DFT results

YNi2Sb2, (100) thin film, film thickness ~9 Å, plane indexed on the ordered lattice, Pd replacing the outermost Ni atoms
functional: r²SCAN
density of electronic states g(E) within roughly 0.2 eV on either side of the Fermi level: 0.560 states/eV per atom

Rb2NiCl5 (#107)
functional: PBEsol
atomic volume: 28.2 Å3/atom

Ta3Au2 (I4/mmm)
functional: vdW-DF3-opt1
computed energy gap: 0.00 eV

ZnInAsTe (R3m), (11-20) surface, 6.4 Å film
functional: LDA
remark: doubtful: it includes the strain energy of another functional's geometry
surface energy: 0.61 J m-2

LiBa3Ta2O9 (#164), neutral interstitial boron atom, 30 atoms per supercell, pure elements as reference
functional: AM05
remark: doubtful: it includes the strain energy of another functional's geometry
formation energy E_f: -3.93 eV

KAgF3 (Pnma)
functional: LDA
remark: doubtful: it includes the strain energy of another functional's geometry
E_f: -1.99 eV/atom

TaW3Mo3N7 (#8), neutral tungsten vacancy (site 1 of 3), 42 atoms per supercell
functional: r²SCAN+D3(BJ)-ATM
density of electronic states g(E) within roughly 0.4 eV on either side of the Fermi level: 0.389 states/eV per atom

CoPd (#11)
functional: BEEF-vdW
magnetic moment per atom: 1.09 μB/atom
experiment: CoPd (phase not stated): saturation moment per atom 1.16 μB

Ag2CdSnS2Se2 (#42), oxygen-for-sulfur substitution, 1 in every 8 substituted
functional: SevenNet-0 (machine-learned potential)
energy of substitution: -0.58 eV

LiBaInCl6 (#149), selenium-for-chlorine substitution, dopant: Se, 5.56%
functional: r²SCAN
lattice parameter c: 6.510 angstrom
average distance from the dopant site to its 2 nearest neighbors: 3.028 angstrom
volumetric strain based on volume per atom: -0.543 %

CrNi7 (P-6m2), Co substituting for Ni (site 3 of 3), 1 in 21
functional: PBEsol
density of electronic states g(E) within roughly 0.4 eV on either side of the Fermi level: 1.700 states/eV per atom
spin polarization ratio near the Fermi energy: -4.31 %
largest atomic spin magnetic moment: 1.248 μB

Zr2VN2 (#12), (1 1 0) surface, slab thickness = 4.1 Å
functional: LDA
remark: doubtful: it includes the strain energy of another functional's geometry
surface energy: 3.00 J m-2

Ag3AsSe4 (P-43m), neutral Ag-on-Se antisite, 32-atom cell, from the pure elements
functional: r²SCAN+rVV10
formation energy E_f: 1.06 eV

HfV2B6 (#191), (10-10) surface, slab thickness = 9.1 Å
functional: mBEEF
electron work function: 5.51 eV

Y3Rh2AuIn3 (#189), cadmium-for-indium substitution, dopant: Cd, 5.56%
functional: r²SCAN
remark: doubtful: differences from other cells or methods may come from unequal k-meshes, smearings or other settings
average distance from the dopant site to its 4 nearest neighbors: 2.845 angstrom

scheelite zirconium germanate
functional: PBEsol
bulk modulus B: 223 GPa
experiment: bulk modulus 238 GPa

ZrCoSi (#129), (1 0 0) surface, slab thickness = 5.6 Å
functional: LDA
remark: doubtful: it includes the strain energy of another functional's geometry
surface energy: 2.66 J m-2

AuAgIn (#129), (0 0 1) surface, slab thickness = 8.7 Å
functional: r²SCAN
remark: doubtful
electron work function: 4.55 eV

CoPt2 (#141)
functional: PBEsol+SOC
density of electronic states g(E) within roughly 0.4 eV on either side of the Fermi level: 1.180 states/eV per atom
largest atomic spin magnetic moment: 1.862 μB
maximum magnitude of the site-projected orbital moment: 0.076 μB

VWTaC3 (#156), (11-20) surface, slab thickness = 7.6 Å
functional: rev-vdW-DF2
electron work function: 4.60 eV

V2NiSi2 (#12), copper-for-nickel substitution, 1 in every 6 substituted
functional: HSE06
density of electronic states g(E) within roughly 0.4 eV on either side of the Fermi level: 0.362 states/eV per atom

Sc2GaSn3 (I41/amd), (001) surface, 15.1 Å film
functional: MACE-MPA-0 (machine-learned potential)
surface energy: 0.86 J m-2

AgCuIn2Bi2 (#22), neutral bismuth-on-silver antisite defect, 36 atoms per supercell, pure elements as reference
functional: r²SCAN+rVV10
formation energy E_f: 1.00 eV

PbSn5Te6 (C2/m), Sb substituting for Te (site 1 of 2), 1 in 18
functional: r²SCAN
average distance from the dopant site to its 6 nearest neighbors: 3.106 angstrom

V3GaC2 (#194)
functional: r²SCAN+SOC
density of electronic states g(E) within roughly 0.4 eV on either side of the Fermi level: 0.520 states/eV per atom

Sr3Cu4Al2 (#12)
functional: HISS
density of electronic states g(E) within roughly 0.2 eV on either side of the Fermi level: 0.391 states/eV per atom

Ni5GaSe2 (#139), two-dimensional crystal, 2 ML
functional: HISS
density of electronic states g(E) within roughly 0.2 eV on either side of the Fermi level: 0.293 states/eV per atom

Hf2WAl3 (#166)
functional: r²SCAN+SOC
atomic volume: 17.4 Å3/atom

hexagonal YGaO3 (P63cm)
functional: HSE06
E_f: -2.86 eV/atom

titanite-type CaGe2O5 (#15), zinc-for-calcium substitution, 1 in every 4 substituted
functional: MACE-MPA-0 (machine-learned potential)
energy of substitution: 4.52 eV

Ti2WSi2 (#127)
functional: r²SCAN+SOC
atomic volume: 14.7 Å3/atom

Ni2Au3CuSn6 (#164), neutral copper-on-tin antisite defect (site 2 of 3), 36 atoms per supercell, pure elements as reference
functional: HSE06
remark: doubtful: it includes the strain energy of another functional's geometry
formation energy E_f: 1.18 eV